Simulation summary

Experiment gives LiNbO3 (R3c) a refractive index of 2.21 (at 1550 nm) and a size of the birefringence of 0.0919 (single crystal, at 600 nm).
Q: What does r2SCAN give for ferroelectric LiNbO3 (R3c) (on the r2SCAN+rVV10 structure) (remark: of the electrons alone, at long wavelengths)?
A: The optical refractive index is 2.22 and the birefringence is 0.0530.